Simulation summary

When MnCoO4 in I41md is calculated with r2SCAN+U, the density is 5.53 g/cm³ and the energy above competing phases is 94 meV/atom.